Calculated properties

| Compound | Theory | Remark | Ta–F distance in the transition state, breaking bond [Å] | Imaginary frequency of the transition state (magnitude, rigid slab) [1/cm] | q_Bader(ads) at the TS [e] | Zero-point energy correction to the forward activation energy [eV] |
|---|---|---|---|---|---|---|
| the reaction Ta(NH2)(HF)* → Ta(NH2)* + HF* on N-terminated ε-TaN(10-11) | rev-vdW-DF2 | freeing the products takes more than this barrier; a reactant or product has no intact minimum | 3.46 | 60 | 0.55 | 0.00 |